Calculated properties

With HSE06+D3(BJ), we obtain for a 2D slab of Hf2Pt3S7Se3 [Cm] (1 layer) (remark: doubtful: it includes the strain energy of another functional's geometry) an energy of formation of -0.79 eV per atom. With HLE17, we obtain for Ca4MoW2SeO16 [P2] (remark: doubtful) a mean electron mass of 6.84 electron masses. With DFT (PBEsol), we obtain for Ta substituting for V in Nb2VO6 [P42/mnm] (1 in 4) (remark: not the ground state) a density of states within about 0.4 eV of the Fermi level of 0.430 states/eV per atom, a spin polarisation near the Fermi level of 20.11 %, a net spin moment of the cell of 5.527 μB and a largest spin moment on one atom of 1.336 μB. Calculations on Se_I in AgFeI4 [I-4] (12.5% Se) with r²SCANh (remark: not the ground state) yield a net spin moment of the cell of 9 μB and a largest spin moment on one atom of 3.755 μB. Calculations on MnIr3 [Pm-3m] with vdW-DF-cx yield a density of states within about 0.2 eV of the Fermi level of 0.953 states/eV per atom, a mean Fermi velocity of 4.232 10⁵ m/s, a spin polarisation near the Fermi level of 49.77 % and a largest spin moment on one atom of 2.501 μB. With optB88-vdW, we obtain for Re_W (site 1 of 2) in TaW4Si10 [I4/mmm] (12.5% Re) a density of states within about 0.4 eV of the Fermi level of 0.175 states/eV per atom. With DFT (PBEsol), we obtain for Hf3Co2Zn3 [P-62m] an elastic constant C33 of 178.2 GPa, an elastic constant C44 of 67.47 GPa, a Poisson's ratio (Hill average) of 0.340, a longitudinal speed of sound in a polycrystal of 4.276 km/s, a transverse speed of sound in a polycrystal of 2.103 km/s and an elastic Debye temperature of 280.6 K. With PET-OMat-S (machine-learned potential), we obtain for Mg3ZnSe4 [I-42m] a bulk modulus of 47 GPa. Calculations on the (0001) facet of MoRu2 [P6_3/mmc] (19.6 Å film) with HSE06 hybrid DFT yield a work function of 4.48 eV. Calculations on V4Ni2P3 [Amm2] with r2SCAN meta-GGA yield a volume of 11.8 Å³ per atom. Calculations on Mg_Be in beryllium diphosphide [P4_12_12] (1 in 16) with DFT (PBEsol) yield a calculated widest gap near the Fermi level of 0.884 eV and a calculated gap between filled and empty levels of 0.884 eV. With DFT (PBEsol), we obtain for Sc3Ru2Au [P4/mmm] a volume of 16.8 Å³ per atom. With PET-OMAD-S (machine-learned potential), we obtain for In_Zn (8-fold site) in CaCu2Zn9 [P6/mmm] (1 in 27) a substitution energy of -0.11 eV. With r²SCAN+rVV10, we obtain for neutral Co_i in Co2BiO6 [P-31m] (27-atom cell) a density of states within about 0.4 eV of the Fermi level of 0.478 states/eV per atom, a net spin moment of the cell of 0.000 μB and a largest spin moment on one atom of 0.000 μB. With AM05, we obtain for Fe substituting for Co (site 2 of 2) in Co4Pt5Cu [P4/mmm] (25% Fe) a density of states within about 0.4 eV of the Fermi level of 1.011 states/eV per atom, a spin polarisation near the Fermi level of -44.14 %, a net spin moment of the cell of 10.06 μB and a largest spin moment on one atom of 2.819 μB. With DFT (PBEsol), we obtain for Si_P in In2Al3PAs4 [P1] (1 in 4) a substitution energy of 2.04 eV. Calculations on Ta substituting for Zr in Ba2ZrTiO6 [P4mm] (1 in 4) with DD-PBE0 (remark: doubtful: the run may have ended in a false, metastable or unconverged electronic or spin state) yield a net spin moment of the cell of 0.250 μB and a largest spin moment on one atom of 0.032 μB. Calculations on Na2YTlBr6 [R3] with r2SCAN meta-GGA yield a lattice constant a of 7.501 Å and a lattice constant c of 20.57 Å. Calculations on the (100) facet of FeCuAl [P4/nmm] (7.3 Å film) with SCAN+rVV10 yield a work function of 4.01 eV. With DFT (PBEsol), we obtain for Mo_W in WAl5 [C2/c] (1 in 6) a substitution energy of -0.51 eV. With r2SCAN meta-GGA, we obtain for Mn_Pt (next to 8 Al, 2 Cu and 1 Pt) in Pt2NiCuAl6 [Cm] (1 in 6) a lattice constant a of 12.33 Å, a lattice constant b of 4.136 Å, a lattice constant c of 7.185 Å, a mean distance from the doped site to its 11 nearest neighbours of 2.566 Å and a change in volume per atom of -1.036 %. With optB88-vdW, we obtain for neutral Ti_Mo (8-fold site) in TiMo [Pmmn] (32-atom cell, Ti-rich) (remark: doubtful: it includes the strain energy of another functional's geometry) a defect formation energy of 0.25 eV. Calculations on the (110) facet of YSc2Al [P4mm] (4.7 Å film) with DFT (PBEsol) yield a work function of 3.22 eV. Calculations on a neutral Zn vacancy (site 2 of 4) in AgZn7Ga4 [P-3m1] (48-atom cell) with DFT (PBEsol) yield a density of states within about 0.4 eV of the Fermi level of 0.328 states/eV per atom.